At the revTPSS level, lead diselenide (PbSe2) [I4/mcm] (+1.5% (001) biaxial strain, out-of-plane dimension fixed) shows a theoretical bandgap of 0.00 eV.

At the PBEsol level, NiCuSb2 [P-3m1] (+1% biaxial strain parallel to (11-20)) shows a lowest Γ-point phonon frequency excluding acoustic modes (imaginary reported as negative) of 112.1 1/cm.

According to SevenNet-0 (machine-learned potential), FePtRhGe [F-43m] (remark: without LO-TO splitting) has a top zone-centre optical mode of 184 1/cm.

According to PBEsol, Ti3Mo5 [P-4m2] has a second-order elastic constant C33 of 318.1 GPa, a second-order elastic constant C44 of 35.55 GPa, a Poisson's ratio (Voigt–Reuss–Hill average) of 0.382, a longitudinal sound velocity vl (polycrystalline) of 5.773 km/s, a transverse acoustic velocity vT in polycrystalline form of 2.520 km/s and an elastic-constant Debye temperature TD of 341.1 K.

At the PBEsol level, Hf3VC2Si2 [P3m1] shows a volume of 14.1 Å^3/atom.

According to PBEsol, KLi2As [Pmmn] has a lowest Γ-point phonon frequency excluding acoustic modes (imaginary reported as negative) of 78.45 1/cm, an average lattice thermal conductivity at room temperature of 2.437 W/m-K and a lattice thermal conductivity (κxx + κyy + κzz)/3 at room temperature with one isotope per element of 2.469 W/m-K.

According to r2SCAN, BaCuGe [P6_3/mmc] has a ρ(300 K) of 30.6 micro-ohm cm.

According to SOGGA11, Hf3PtZn2 [P-3m1] has a heat of formation of -0.43 eV/atom.

According to LAK, In7Al [Fm-3m] has a heat of formation of 0.11 eV/atom.

At the HSE06 level, CdZn3O4 [R3m] (-1.6% biaxial strain parallel to (11-20)) shows a strain perpendicular to the (11-20) plane of 1.686 %.

At the PET-MAD-S 1.6 (machine-learned potential) level, Ag2ZnGeSeTe3 [Cm] shows a volume of 29.1 Å^3/atom.

According to optB88-vdW, Fr2NaGaCl5F [I4mm] (+5.4% shear, axes [110] and [001]) has a theoretical minimum vertical band gap of 2.924 eV.

At the HSE06 level, Li2BaZrO4 [I-42m] shows a theoretical minimum vertical band gap of 5.841 eV.

According to r2SCAN, La3SbBiAs [C2/c] (at 1.5 GPa) has a volume of 33.1 Å^3/atom.

According to AFQMC, MgZnS2 [R3m] has an atomization energy per atom of 3.592 eV/atom.

According to r2SCAN, In2AlBN4 [Amm2] (remark: doubtful: two programs disagree under PBEsol) has a heat of formation of -0.38 eV/atom.

At the r2SCAN level, ScCu3Al2O6 [P-3m1] shows an electron band mass of 0.67 m₀.

According to r2SCAN, LuBiO4 [C2/c] has a volume of 12.7 Å^3/atom.

At the PBEsol level, CdGeAsSb [Cc] (-1% biaxial strain parallel to (100)) shows an a of 8.719 angstrom, a b-axis length of 8.616 angstrom, a lattice parameter c of 7.171 angstrom, a density of 5.767 g/cm3, an average nearest-neighbor distance of 2.533 angstrom and a shortest Ge–neighbor distance in the first coordination shell of 2.446 angstrom.

According to MS-PBEl, TaWSi2As2 [P4mm] has a volume of 15.6 Å^3/atom.

According to rev-vdW-DF2, Cs3AuBr2 [I4/mmm] has a heat of formation of -1.44 eV/atom.

According to r2SCAN+SOC, Sn3As2P [C2/m] has a harmonic mean of the directional hole effective masses of 0.185 m₀.

At the DD-r2SCANH level, CuAlC4N4 [P-43m] shows a theoretical bandgap of 6.33 eV.

At the r2SCAN level, HfWC [P31m] shows a heat of formation of -0.47 eV/atom.

According to MACE-MPA-0 (machine-learned potential), Sc6Lu2InS3 [C2/m] has a B0 of 62 GPa.

According to DSH, ScSbO4 [Cmmm] (on the lattice of ScBiO4) has a theoretical minimum vertical band gap of 3.740 eV.

At the HSE06+D3(BJ) level, 1T-zirconium ditelluride (ε_[1-100] = +3%, uniaxial) (remark: without LO-TO splitting) shows a top zone-centre optical mode of 237 1/cm.

At the r2SCAN level, ZrSi2C3 [Imm2] shows a lowest Γ-point phonon frequency excluding acoustic modes (imaginary reported as negative) of 177.1 1/cm.

At the r2SCAN-L level, CsRb3S2 [P-4m2] shows a volume of 39.9 Å^3/atom.

At the HSE06 level, Ca2Rh3As [R-3m] (remark: without LO-TO splitting) shows a top zone-centre optical mode of 269 1/cm.

At the SevenNet-0 (machine-learned potential) level, AgNaSn2Cl6 [R3] shows a heat of formation of -1.14 eV/atom.

At the r2SCAN+SOC level, Ag7Sn [Fm-3m] shows a volume of 18.0 Å^3/atom.